DFT results

InAlN2 (Pna2_1) / G₀W₀@r2SCAN, before the exciton / theoretical band gap by G0W0, before the exciton: 3.11 eV
rhombohedral CuFeO2 / r2SCAN+U+rVV10 / theoretical least direct gap: 1.03 eV
TiP-type HfAs (P63/mmc), (10-12) surface / r2SCAN / work function: 3.54 eV
Sb2F5 (C2) / r2SCAN+rVV10 / density: 4.96 g/cm³ / energy above competing phases: 14 meV/atom / cohesive energy: 3.81 eV/atom
Sr3Ni8B8 (C2/m) / r2SCAN / shear modulus: 41 GPa / Young's modulus: 106 GPa
Li2FeN2 (Ibam), (121) slab / PBEsol / surface energy: 0.85 J/m2
SrZr2NbN5 (P2_1/c) / r2SCAN / density: 6.06 g/cm³ / energy above competing phases: -37 meV/atom / cohesive energy: 6.41 eV/atom
MoC (P4_2mc) / r2SCAN / volume: 10.3 Å³/atom
WMo2N6 (Pm) / r2SCAN / density: 7.33 g/cm³ / energy above competing phases: 67 meV/atom / cohesive energy: 5.71 eV/atom / states at Fermi level: 0.05 per eV per atom
ZnScNb2N5 (Cm) / r2SCAN / density: 5.59 g/cm³ / energy above competing phases: 106 meV/atom / cohesive energy: 5.80 eV/atom
Ba4Mn6BiSbAs6 (Immm) / r2SCAN / formation energy: -0.94 eV/atom
ZnBeS2 (Pmn2_1) / r2SCAN+rVV10 / formation energy: -1.08 eV/atom